We ran r2SCAN+rVV10 on the band of the antisymmetric deformation of SiH3 bonded to Ge (2 modes per cell) at the reacting site after the step SiH3CH3(g) → SiH3* + CH3* (at neighbouring atoms of two dimers in one row (bare Ge and bare Ge)) on Si (001) (2×1 phase, H-capped elsewhere) (computational cell 2.4 nm² in area) (remark: not checked against measurements; the product may have lower forms) and found that its infrared intensity (per cell, field normal to the surface) is 3.2 km/mol.